Computed values

compound & symmetry & system & method & remark & formation energy from the elements [eV/atom] & lab value \\
\hline
Rh$_3$Ru & P4/mmm, no. 123 & - & SCAN+rVV10 & doubtful: it includes the strain energy of another functional's geometry & 0.02 & - \\
AlB$_2$N$_3$ & P6$_3$/mcm, no. 193 & 2D sheet, layer count 1 & LDA & doubtful: it includes the strain energy of another functional's geometry & -1.28 & - \\
Co$_7$Ge$_8$Ir & R3, no. 146 & - & r2SCAN & - & -0.07 & - \\
Hf$_2$S$_4$Se$_2$V & C2/m, no. 12 & 2D sheet, layer count 1 & r²SCAN+D3(BJ) & - & -1.39 & - \\
Pt2Cu & Cmcm & - & r²SCAN+SOC & - & -0.11 & - \\
AgGa$_5$Mg$_4$ & P4/mmm, no. 123 & - & BEEF-vdW & doubtful: it includes the strain energy of another functional's geometry & -0.09 & - \\
MnPd2O6 & P-31m & - & r2SCAN & doubtful: it includes the strain energy of another functional's geometry & -0.94 & - \\
keatite (silica) & - & - & SevenNet-l3i5 (machine-learned potential) & - & -2.79 & SiO2 (α-tridymite): formation enthalpy = -909.06 kJ/mol (298 K) \\
CoFe$_4$Ni$_{11}$ & P4/mmm, no. 123 & - & r²SCAN-L & doubtful: it includes the strain energy of another functional's geometry & -0.08 & - \\
VWGe4 & P4/mmm & - & PBEsol & - & -0.14 & - \\
La$_4$SSe$_3$ & Pm-3m, no. 221 & - & r2SCAN & - & -2.30 & - \\
In$_2$MgSr$_2$ & P4/mbm, no. 127 & - & r²SCAN+D3(BJ) & - & -0.39 & - \\
Cs$_2$K$_4$PdPt$_3$Rb$_2$Te$_8$ & P1, no. 1 & - & rev-vdW-DF2 & doubtful: it includes the strain energy of another functional's geometry & -0.75 & - \\
Ba3NiRu2Ir3Sb6 & F222 & - & HSE06 & doubtful: it includes the strain energy of another functional's geometry & -0.57 & - \\
HgMgTe$_3$Zn & Cm, no. 8 & - & BEEF-vdW & doubtful: it includes the strain energy of another functional's geometry & -0.44 & - \\
PtSe$_6$Sn$_2$ & P-31m, no. 162 & 2D sheet, layer count 1 & vdW-DF2 & doubtful: it includes the strain energy of another functional's geometry & -0.15 & - \\